* Sr2NiO2Br2 [I4/mmm, tetragonal], spins ferromagnetic: OFR2 theoretical energy gap 0.00 eV
* Ba2ScTaO6 [P4/mmm, tetragonal]: SevenNet-0 (machine-learned potential) average volume per atom 14.4 Å³/atom
* TaCoNi2 [Pmmn]: MS-B86bl (remark: doubtful: it includes the strain energy of another functional's geometry) structural energy difference relative to the Amm2 form 29.64 meV per atom
* Li2InGaSe4 [I-42m, tetragonal]: DFT-PBEsol lowest zone-center optical phonon frequency (negative if imaginary) 47.46 1/cm
* B5P2AsSb2 [Imm2, orthorhombic]: DFT-PBEsol conduction-band effective mass 0.38 m_0
* YGeTaO6 [P-31c, trigonal], on the lattice of YTiTaO6: SevenNet-l3i5 (machine-learned potential) Hill-averaged shear modulus GH 66.46 GPa, Young's modulus E in the Hill approximation 172.1 GPa, elastic constant C11 272.9 GPa, elastic constant C12 119.9 GPa, elastic constant C13 87.76 GPa, elastic constant C33 169.9 GPa
* Fe3Cu [P6_3/mmc, hexagonal]: DFT (LDA) net spin moment 1.10 μB/atom
* LaCrC2 [Amm2, orthorhombic]: PBEsol+DMFT largest paramagnetic-state d-shell local moment at long times 1.041 Bohr magnetons, largest instantaneous d-electron local moment 2.219 Bohr magnetons, quasi-particle mass in units of the bare band mass 1.995
* Sr2RuMnO6 [P4/mcc, tetragonal]: DFT-PBEsol net spin moment 0.33 μB/atom
* C6H6N2O2Te [P-1, triclinic], at 1.5 GPa: r2SCAN+D4+SOC conduction-band effective mass 2.39 m_0
* Ca2Au4Zn3Ga [P-4m2]: DFT-r2SCAN ΔEf -0.54 eV/atom
* LaAg2Ga2 [I4/mmm, tetragonal]: PBEsol+U+SOC density of electronic states g(E) within roughly 0.2 eV on either side of the Fermi level 0.558 states/eV per atom
* Pd6CoAl2 [Fmmm]: r2SCAN+rVV10 (remark: not the ground state) density of electronic states g(E) within roughly 0.2 eV on either side of the Fermi level 0.440 states/eV per atom, spin polarisation near the Fermi level -28.43 %, maximum atom-resolved spin moment 2.037 Bohr magnetons
* W2ZrPd4Ge2Si2 [Immm, orthorhombic]: PET-OMat-S (machine-learned potential) lowest zone-center optical phonon frequency (negative if imaginary) 75.71 1/cm
* Al2In4SbPAs4 [Cm]: DFT-HSE06 average volume per atom 27.0 Å³/atom
* V6WFe [Amm2, orthorhombic]: SevenNet-l3i5 (machine-learned potential) lowest zone-center optical phonon frequency (negative if imaginary) 99.25 1/cm